hydroxylated m-HfO2(-111) with 2.3 terminal and 2.3 bridging OH groups per nm², reaction O-H* + Ta(NtBu)(NEt2)3 → O-Ta(NtBu)(NEt2)2* + HNEt2 (first ligand exchange), 1.31 nm² cell by RPBE//r²SCAN+rVV10 (remark: r2SCAN+rVV10 missed its lab check on barriers) -> surface reaction barrier from the adsorbed reactant, E_act -0.10 eV, ETS − E(separated reactants) 1.54 eV, Ea,rev (from adsorbed products) 0.41 eV, overall barrier height, largest energy difference between any state and a later, higher one, counting desorption 1.64 eV
thermal ALD cycle Ru(tmm)(CO)3 / purge / CH3CH2OH / purge for Ru on Ru(0001), doses: 10 Pa for 2 s then 100 Pa for 10 s, with 5 s purges, tmm: trimethylenemethane by a mean-field microkinetic model on rev-vdW-DF2 (worse than guessing on published processes) (remark: this model missed its lab check; the model has no sink for the precursor's carbon, so any that stays limits growth; unlimited, CVD-like growth from an endless supply of gas, with solid C favoured; the precursor alone deposits more if its residues can form a compound) -> net Ru atom uptake per ALD cycle at 400 °C 0.34 atoms/nm²
N_O defect in a-In-Ga-Zn-O with a cation ratio of In:Ga:Zn = 1:1:4, at an O site originally bonded to Ga at 1.83 Å, Zn at 1.98 Å, In at 2.05 Å by DFT-HSE06 (remark: a learned potential made the glass; not checked against measurements, and a related check on crystals missed; the RPA puts such levels lower in energy; one site in one model) -> transition level (+1/-1) below Ec 0.52 eV
Pca21-phase HfO2 doped with 6.25% Gd and 3.12% Si (cation-site basis) and containing 1.56% compensating O vacancies (O-site basis), stress-free, one quasi-random Hf29Gd2SiO63 cell by r²SCAN+rVV10 (remark: not checked against measurements) -> a lattice parameter 5.243 angstrom, unit-cell dimension along the b axis 5.042 angstrom, unit-cell parameter c 5.072 angstrom
bare Mo(110) versus amorphous Si3N4 with surface densities of 4.3 nm⁻² NH2 and 4.3 nm⁻² NH, initial uptake of Mo(C6H6)2 after the inhibitor aniline (100 Pa; a layer with a one-molecule gap in each cell wherever it stays), precursor at 10 Pa by transition-state theory on optB88-vdW//r²SCAN+rVV10 (no better than guessing on published processes) (remark: r2SCAN+rVV10 missed its lab check on sticking probabilities; first steps on ideal surfaces, not a film's selectivity; one patch of a glass that a learned potential made; the limits are for a further step that takes 1 s or no time; the slab has a lower form; this approach missed its lab check on selectivity; uptake on Si3N4 may be too low) -> lower bound on log10 of the ratio of uptake rates, Mo(110) to Si3N4, at 150 °C 15.0, lower bound on log10 of the ratio of uptake rates, Mo(110) to Si3N4, at 250 °C 13.1, lower bound on log10 of the ratio of uptake rates, Mo(110) to Si3N4, at 350 °C 11.8, upper limit of the common logarithm of the uptake rate on Mo(110) divided by that on Si3N4, 150 °C 17.5, upper limit of the common logarithm of the uptake rate on Mo(110) divided by that on Si3N4, 250 °C 15.0, upper limit of the common logarithm of the uptake rate on Mo(110) divided by that on Si3N4, 350 °C 13.3
RuAl in Pm-3m, #221, substitutional Co on the Ru sublattice at an anti-phase boundary on (112), with a shift of 1/2[11-1], after sliding sideways from the ideal structure by PBEsol on r²SCAN geometries (remark: not checked against measurements; the guest's magnetic state differs between sites; this method finds another magnetic state) -> E_seg at the site nearest the fault plane, negative for binding 0.041 eV
low quartz (SiO2), F in an interstitial position, charge +1 by DFT-r2SCAN (remark: metastable, as the same atoms form a lower defect; a lower, rearranged state exists) -> net atomic charge from Bader analysis for one O atom 1.5 Å from the center of the defect -0.81 e, net atomic charge from Bader analysis for one O atom 2.4 Å from the center of the defect -1.57 e, average partial charge from Bader analysis of 2 silicon atoms 2.6 Å away from the defect center 3.21 e, average partial charge from Bader analysis of 2 oxygen atoms 2.6 Å away from the defect center -1.60 e, net atomic charge from Bader analysis for one Si atom 2.7 Å from the center of the defect 3.23 e, average partial charge from Bader analysis of 2 oxygen atoms 2.8 Å away from the defect center -1.61 e
amorphous indium gallium zinc oxide with an atomic ratio of In:Ga:Zn = 1:1:2, Ga atom (bonded to 4 O at 1.82 to 1.84 Å), defect-free, quenched sample 4 by r²SCAN with semicore states (remark: such values missed their lab check; a learned potential made the glass; the sign means little, as η is near 1) -> C_Q(⁷¹Ga) 7.7 MHz
zincblende InP, O in an interstitial position, neutral by HSE06 (partly with r²SCAN force constants) + T-matrix (remark: not checked against measurements; rough, as an atom is too loosely held to be harmonic) -> ν_res for phonon scattering 0.97 THz
HfO2:(Ga,Nb) in the polar Pca2₁ phase, on 12.5% and 12.5% of cation sites respectively, stress-free, one quasi-random Hf24Ga4Nb4O64 cell by r²SCAN+rVV10 -> average Z*_Born(Ga) 3.60 e, average Z*_Born(Hf) 5.25 e, average Z*_Born(Nb) 6.12 e, average Z*_Born(O) -2.57 e
gas-phase reaction SbH2Et → SbH2 + Et by a collision-limit estimate on CCSD(T)//PBE0-D3(BJ) (remark: not checked against measurements) -> upper-limit estimate of log10(k∞ / s⁻¹) at T = 200 °C -6.0, upper-limit estimate of log10(k∞ / s⁻¹) at T = 300 °C -1.7, upper-limit estimate of log10(k∞ / s⁻¹) at T = 400 °C 1.4
wurtzite GaN containing 16.7 at.% yttrium relative to total cations, (0001) film at -1% biaxial strain, one quasi-random Ga40Y8N48 cell, lowest unconstrained path found for polarization reversal in 48 formula units by r²SCAN+rVV10 -> cell volume per cation at the saddle point 24.56 Å3, c/a at the transition state 1.650, computed energy gap (at the transition state) 2.16 eV